{"formula": "am-InGaZnO4", "case": "O atom (neighbours Ga at 1.91 Å (which has 4 O), Ga at 1.98 Å (4 O), Zn at 2.15 Å (4 O), In at 2.20 Å (5 O); 3.62 Å from the defect) at an O vacancy holding one H (charge +1; as H on metal; the missing O was bonded to 1 In, 1 Ga and 2 Zn; nearest metals Ga at 1.9 Å, Zn at 2.3 Å, Zn at 2.4 Å, In at 2.5 Å and Zn at 3.2 Å)", "xc": "HSE06 on r2SCAN geometries", "remark": "such values missed their lab check; a learned potential made the glass", "¹⁷O NMR quadrupolar coupling parameter C_Q [MHz]": -2.99, "asymmetry η_Q of the quadrupole coupling tensor": 0.89}